Calculated properties

According to DFT (LDA), In substituting for Si (site 1 of 2) in TiMo2Si2C5 (space group P3m1) (1 in 8) has a density of states N(E) averaged over approximately EF ± 0.4 eV of 0.482 states/eV per atom.
At the TM level, a neutral Mg-on-Ag antisite defect in Ag3Mg4 (space group R-3, no. 148) (28-atom cell) (remark: doubtful) shows a density of states N(E) averaged over approximately EF ± 0.4 eV of 0.322 states/eV per atom.
According to DFT (r2SCAN), AlGa4Au3Y2 (space group C222, no. 21) has a density of states N(E) averaged over approximately EF ± 0.4 eV of 0.335 states/eV per atom.
According to HSE12, a neutral In vacancy in InPd3Mg4 (space group P4/mmm, no. 123) (32-atom cell) has a density of states N(E) averaged over approximately EF ± 0.4 eV of 0.267 states/eV per atom.
According to hybrid DFT (HSE06), Cd replacing Ir in Cu3Au-type Ir3Nb (1 in 24) has a density of states N(E) averaged over approximately EF ± 0.4 eV of 0.306 states/eV per atom.
At the hybrid DFT (HSE06) level, Sb replacing Sn in SnNiZr4 (space group P4/mcc, no. 124) (1 in 4) shows a density of states N(E) averaged over approximately EF ± 0.4 eV of 0.754 states/eV per atom.
At the DFT-PBEsol level, GaCr2C MAX phase shows a density of states N(E) averaged over approximately EF ± 0.4 eV of 0.902 states/eV per atom.
According to mBEEF, Ti substituting for Sc (11-fold site) in Sc6RuP2 (space group P31m) (1 in 18) has a density of states N(E) averaged over approximately EF ± 0.4 eV of 0.891 states/eV per atom.
According to TASK, Sc2IrAl (space group Fm-3m) has a density of states N(E) averaged over approximately EF ± 0.4 eV of 0.291 states/eV per atom.
According to DFT-PBEsol, a neutral Mg vacancy (next to 1 Bi, 10 Mg and 1 Nb) in BiNbMg14 (space group P-6m2, no. 187) (48-atom cell) has a density of states N(E) averaged over approximately EF ± 0.4 eV of 0.500 states/eV per atom.
At the vdW-DF-C09 level, LaMg5Ba4 (space group P4/mmm, no. 123) shows a density of states N(E) averaged over approximately EF ± 0.4 eV of 0.916 states/eV per atom.
According to HSE03, a neutral Cu vacancy (site 2 of 3) in Cu3Ag4 (space group I4mm, no. 107) (35-atom cell) has a density of states N(E) averaged over approximately EF ± 0.4 eV of 0.244 states/eV per atom.